Simulation summary

Task: estimate the r2SCAN+rVV10 result for Tl3CdCl5 (I4/mcm).
Answer: mass density 5.93 g/cc, energy above the lowest-energy combination of other phases 38 meV per atom and E_coh 2.93 eV atom⁻¹

Task: estimate the PBEsol result for ScW2 (Fd-3m).
Answer: mass density 12.67 g/cc and density of states at the Fermi level 1.03 per eV per atom

Q: What does r²SCAN give for Gd2O2ClF (Amm2)?
A: The mass density is 6.97 g/cc, the energy above the lowest-energy combination of other phases is 19 meV per atom and the E_coh is 6.37 eV atom⁻¹.

Task: estimate the vdW-DF3-opt2 result for NaAs4O6Cl (R3m).
Answer: mass density 3.61 g/cc and energy above the lowest-energy combination of other phases 42 meV per atom